First-principles data

In2GaAlP4 (P3m1) by PET-OMAD-S (machine-learned potential) => energy of formation -0.31 eV/atom
IrRh2Pt (I4/mmm) by MACE-MPA-0 (machine-learned potential) => energy of formation -0.02 eV/atom
La2CuC (Immm) by DFT-HSE06 (remark: doubtful: it includes the strain energy of another functional's geometry) => energy of formation -0.08 eV/atom
CaB2Se4 (Cccm) by SevenNet-0 (machine-learned potential) => energy of formation -0.67 eV/atom